Calculated properties

At the r²SCAN+rVV10 level, the reaction Si-C + H2 → Si-H + H-C of one molecule with one Si-C bond in amorphous SiBCN with 8% H (modelled as Si28B24N54C8H10) (at one 1.82 Å bond picked for a low transition state, with the attacked Si bonded to 3 N and 1 C, and the leaving C to 1 B and 2 Si at angles of 106° and 133° to the bond, before the molecule comes) (remark: the glass is a bond-switching model) shows a Bader charge of the attacked Si of 3.04 e and a Bader charge of the leaving C of -2.58 e.